hydroxylated α-cristobalite SiO₂(101) (single silanols, 4.9 OH/nm²), surface O atom (bonded to Si, and to Zr of the adsorbate; 0.4 Å below the adsorbate-free surface's top heavy atom) beside the adsorbed product of the step O-Zr(NMe2)3* + O3 → O-Zr(NMe2)2(NMeCH2-OOOH)* (earlier: Zr(NMe2)4 binds at O-H and loses NMe2 as HNMe2), coverage 0.61 per nm²
functional: r2SCAN+rVV10
remark: the product may have lower forms
bond distance R(O–Si): 1.60 Å
oxygen–zirconium bond distance to the adsorbate: 2.00 Å